Simulation summary

crystal  space group  method  magnetic moment [μB/atom]
hexagonal Cs3Zn4Sb5O18  P-62c, #190  r²SCAN+rVV10  0.00